DFT results

[r2SCAN+rVV10] Sr2HfS4 (space group #55), (001) face: specific surface energy = 0.75 J/m^2
[r²SCAN] MgCo2Ge2 (space group #139), (105) face, NSP calculation: specific surface energy = 1.13 J/m^2
[r²SCAN] Cs4CuAlTe4 (space group I222), (100) surface: specific surface energy = 0.16 J/m^2
[r2SCAN+rVV10] MgHg3Te4 (space group #215), (110) face: specific surface energy = 0.31 J/m^2